Simulation summary

SnPb in R-3m, no. 166, under biaxial strain of +3% in the (10-10) plane, other dimensions fixed; DFT-PBE; average nearest-neighbor distance: 3.500 angstrom; minimum distance from Sn to its nearest neighbors: 3.500 angstrom; maximum first-shell Sn–neighbour separation r_max: 3.607 angstrom
ordered Ge0.1Si0.9 in R3m, no. 160; DFT (LDA) (remark: doubtful: it includes the strain energy of another functional's geometry); heat of formation: 0.01 eV/atom